amorphous SiBCN with 8% H (modelled as Si28B24N54C8H10), reaction Si-C + H2 → Si-H + H-C of one molecule with one Si-C bond, at one 1.9 Å bond picked as typical, with the attacked Si bonded to 2 N and 2 C, and the leaving C to 2 B and 2 Si at angles of 95°, 115° and 130° to the bond, with the molecule beside it, before it reacts | r2SCAN+rVV10 (remark: the glass is a bond-switching model) | QTAIM charge of the attacked Si center 2.90 e | q$_{Bader}$(leaving C) -2.60 e | partial charge (Bader) on the attacking H of the molecule 0.00 e | atoms-in-molecules (AIM) net charge of the transferred hydrogen -0.10 e